Simulation summary

GGA-PBEsol gives the band of the symmetric C-H stretch of CH3 bonded to Ga (2 modes per cell) at the reacting site after the step GaMe3 → GaMe2* + Me* on clean Ir(111) (supercell cross-section 1.0 nm²) (remark: such values missed their lab check in r2SCAN+rVV10; the product may have lower forms) an intensity-weighted band centre (harmonic) of 2941 cm⁻¹.
ωB97M-V//r2SCAN+rVV10 predicts that the reaction O-H* + AlMe2(OiPr) → O-AlMe(OiPr)* + CH4 (first ligand exchange) on OH-terminated anatase TiO2(001) with 4.7 terminal OH groups per nm² (periodic surface cell, 1.28 nm²) (remark: not checked against measurements) has an E_ads of the unreacted molecule (negative = bound) of -2.32 eV, a net reaction energy including product desorption, from separated reactants to separated products of -3.03 eV, a best-site reaction energy including product desorption, from separated reactants to separated products (best of the sites found) of -3.41 eV, a pre-desorption reaction energy, from separated reactants to adsorbed products of -3.21 eV and a desorption energy E_des (gaseous product) of 0.18 eV.
HSE gives a N–Ca defect pair (N_O–Ca_Al) in alpha-Al2O3 (charge -1, spin 1/2, about C1 symmetry, nucleus: Al with 5 O at 1.87 to 1.99 Å and 1 N at 1.90 Å, 1.9 Å from the atom with the most spin) (remark: the isotropic part lacks core polarization) an aluminum-27 A-tensor principal value closest to zero of -27.2 MHz, an intermediate-magnitude principal component of A(²⁷Al) of -30.4 MHz and a principal ²⁷Al hyperfine coupling of largest magnitude of -30.9 MHz.
r²SCAN predicts that a single interstitial Ir atom in a-Ta2O5 (charge state +3, averaged over cells) (remark: a learned potential made the glass) has a Bader charge on the iridium (Ir) atom before migration of 1.48 e, an initial-state total magnetic moment for migration of 0.0 μ_B, a dNN(Ir) in the initial state of migration of 2.00 Å and a glass strain energy at the initial minimum of the migration path of 4.11 eV.
r2SCAN+rVV10 gives a single F atom on free-standing graphene with a 5-7-7-5 (Stone-Wales) defect (at the penetration transition state) (remark: bonds of the sheet break open) a distance d from the membrane midplane of 0.22 Å, an atoms-in-molecules (Bader) charge of the fluorine atom of -0.65 e, a magnetic moment in the PAW sphere of F of 0.01 μ_B, a nearest-neighbor distance from guest F to sheet C of 1.38 Å, a maximal single-atom displacement in the host sheet of 1.37 Å and a strain energy of the sheet of 6.21 eV.
HSE06 + transition-state theory with r2SCAN prefactors gives an O vacancy in amorphous In-Sn-Zn oxide (In:Sn:Zn = 3:1:2) (mean over sites) (remark: a learned potential made the glass; not checked against measurements) a log10 of the vacancy hop rate (s⁻¹), lowest-barrier hop, charge state +2, 100 °C of 4.2.
PBEsol on rescaled r2SCAN geometries gives an unsupported 1.14-nm-thick nanosheet with (001) faces, made of tetragonal TaP in I41md (asymmetric slab of 8 atomic layers, ordered Cl adlayer (9 atoms/nm²) on the Ta-terminated top surface, 300 K, transport along the lower-conductivity in-plane <100> direction) (remark: not checked against measurements) a G_ball/W of 3.78 G₀/nm, a ballistic conductance per unit area of 0.259 ×10¹⁵ S/m², a ratio of ballistic conductance per cross-sectional area to that of the bulk of 5.08 and a relative conductivity σ/σ_bulk (constant-τ approximation, same τ for both) of 3.34.
HSE06 ΔSCF on r2SCAN+rVV10 geometries gives a Cl atom (in Cl2HSi; bonded to Si) of reacted SiHCl3 (split into Cl2HSi (on Al and N) and Cl (on Al)) on pristine AlN (10-10) facet (surface concentration Γ = 1.08 nm⁻²) (remark: its lab check passed, but had no case like this; other products may be lower) a Cl 2p3/2 BE (vs. E_vac of the adsorbate-free surface, one-point calibration to experiment) of 204.79 eV.
RPBE predicts that C incorporated on the Si sublattice at the NiSi2/3C-SiC coincidence interface (both crystals (111)-oriented and Si-terminated) (Γ = 1/1.13 atoms/nm², 9:13 interface supercell, twisted by 13.9°, SiC lattice strained 2.9% and 2.9%) (remark: not checked against measurements; an idealized interface, with no sites tried inside the SiC; the solute relaxes over 1 Å off that site) has a segregation energy from its most stable form, off the lattice sites beside an empty Si site, in bulk NiSi2 (negative if bound) (most stable site) of -1.76 eV.
rev-vdW-DF2 gives a bilayer of GaSe-type Ga2SeTe (Se-Ga-Ga-Te from the bottom) on SnSe2 in AbC BaaB stacking (sites lettered from the bottom, anions in capitals, strained to a common lattice) (remark: not checked against measurements; rough, as the gap is nearly or fully closed) a VB edge position relative to E_vac on the upper side of -5.089 eV and a conduction band edge Ec relative to the vacuum level on the upper side of -5.069 eV.
r²SCAN predicts that an Y–Ti defect pair (Y_Hf–Ti_Hf) in tetragonal HfSiO4 in I41/amd (charge -1, atom: Y with 8 O at 2.22 to 2.41 Å, part of the defect) has a net Bader charge on Y in the ground state of 2.29 e.
rev-vdW-DF2//r2SCAN+rVV10 predicts that the reaction O-H* + (O)2Zr(NMe2)2* → (O)3Zr(NMe2)* + HNMe2 (later ligand exchange; following O-H* + Zr(NMe2)4 → O-Zr(NMe2)3* + HNMe2 and then O-H* + O-Zr(NMe2)3* → (O)2Zr(NMe2)2* + HNMe2; the grafted Zr is bonded to three O of the surface) on hydroxylated m-HfO2(001) with 7.6 bridging OH per nm² (slab area 1.06 nm² per cell) (remark: not checked against measurements; may be largely strain) has a ΔE_rxn (to separated products) of 0.59 eV, a reaction energy to the adsorbed products, before desorption of -0.49 eV and a desorption energy of the gaseous byproduct of 1.08 eV.